First-principles data

hybrid DFT (HSE06) gives nitrogen substituting for oxygen near the interface of amorphous SiO₂ on amorphous InGaZnO₄ (d = 0.8 Å from interface 1 into a-InGaZnO₄, first shell 1 Ga / 1 In / 1 Si) (remark: one site in one model; shallow levels aren't counted; includes a wider rearrangement of the stack; a more oxidized form may be more stable) a stable charge state q at E_F = E_V (amorphous InGaZnO₄) of 5 e and an equilibrium charge state at E_F = E_C in a-InGaZnO₄ of -1 e.